Calculated properties

r2SCAN predicts that BaSr3O4 (R-3) has a magnetic moment of 0.00 μB/atom. r2SCAN gives ZrW2N4 (Cc) a magnetic moment of 0.00 μB/atom. r2SCAN gives La3RhO7 (Cmcm) (remark: the magnetic order is undecided) a magnetic moment of 0.18 μB/atom. rev-vdW-DF2 gives CsBi(CO3)2 (C2/c) a magnetic moment of 0.00 μB/atom. r2SCAN+U+rVV10 predicts that LiCuO2 (P21/c) has a magnetic moment of 0.00 μB/atom. r2SCAN+rVV10 gives Ru2HfSi (Fm-3m) a magnetic moment of 0.00 μB/atom. r2SCAN+rVV10 predicts that MgSb2Se2S2 (R-3m) has a magnetic moment of 0.00 μB/atom. r2SCAN gives Ca3LaTi4N8 (Cmm2) a magnetic moment of 0.00 μB/atom.